Within r2SCAN+rVV10, Rb2KUTe4 in P2/m, #10 is found to have a formation energy of -1.1 eV/atom.
Within r2SCAN+rVV10, Sr3P2 in P-3m1 is found to have a formation energy of -1.3 eV/atom. As measured, Sr3P2 (phase not stated) has a formation enthalpy of -152 kcal/mol (298 K).
Mn(SO4)2 in R3, #146 was studied in r2SCAN+U, where its formation energy equals -1.5 eV/atom.
Within DFT (r2SCAN), Cr2MnRu in P4mm is found to have a formation energy of 0.0 eV/atom.
Within DFT (r2SCAN), Sr3Pd4Al7 in C2/m is found to have a formation energy of -0.6 eV/atom.
Ca3Zr3WN8 in R-3m, #166 was studied in DFT (r2SCAN), where its formation energy equals -1.5 eV/atom.
ZnBe2F6 in C2/c was studied in DFT (r2SCAN), where its formation energy equals -3.2 eV/atom.
Within DFT (r2SCAN), AcAgS2 in P21/c, #14 is found to have a formation energy of -1.7 eV/atom.
Within DFT (r2SCAN), YFe2BC in Cmcm, #63 is found to have a formation energy of -0.3 eV/atom.
Within r2SCAN+U, CaMn4O8 in C2/m, #12 is found to have a formation energy of -2.2 eV/atom.
Within DFT (r2SCAN), Rb6Te2O9 in C2/c, #15 is found to have a formation energy of -1.6 eV/atom.
Yb2Ge2O7 pyrochlore was studied in DFT (r2SCAN), where its formation energy equals -2.7 eV/atom.
Within DFT (r2SCAN), Mn2Rh3Ir2 in C2/m, #12 is found to have a formation energy of -0.2 eV/atom.
Within DFT (r2SCAN), Eu2MoO4(AsO4) in I-4, #82 is found to have a formation energy of -2.6 eV/atom.
Within DFT (r2SCAN), Ba6ZnIn5 in Cmmm is found to have a formation energy of -0.5 eV/atom.
RaHCl3 in P21/c, #14 was studied in r2SCAN+rVV10, where its formation energy equals -2.0 eV/atom.